HCOOH(ads) on N(CH3)2-precovered Mo(110) with a N(CH3)2 areal density of 4.5 × 10^14 cm⁻², slab area 1.12 × 10⁻¹⁴ cm² per cell / r²SCAN+rVV10//rev-vdW-DF2 (remark: the same calculation in rev-vdW-DF2 missed its lab check on clean surfaces; the layer rearranges into a higher form than its reference, and a lower one may exist) / adsorption energy (negative if bound): -1.20 eV / change in adsorption energy from the clean surface (positive if weaker): 0.74 eV